Calculated properties

| Formula | Symmetry | System | Functional | Remark | Result |
|---|---|---|---|---|---|
| Cr3S4-type tricobalt tetraselenide | - | - | r²SCAN+SOC | - | net magnetic moment 0.34 μB per atom |
| MoWSe2Te2 | Pmm2 | neutral missing Mo atom (v_{Mo}) (next to 4 Se and 2 Te), 24-atom supercell, referenced to the pure elements | HSE06 hybrid DFT | doubtful: it includes the strain energy of another functional's geometry | formation energy 5.16 eV |
| Ga4Ta2Sc | - | (101) slab, thickness: approx. 13 Å, indexing: ordered cell, substitution: Zn for outermost Ga | DFT (PBEsol) | - | work function 4.52 eV |
| AlIn2ScN4 | Amm2 | neutral missing In atom (v_{In}), 32-atom supercell | r2SCAN meta-GGA | - | net spin moment of the cell 3 μB; largest spin moment on one atom 0.695 μB |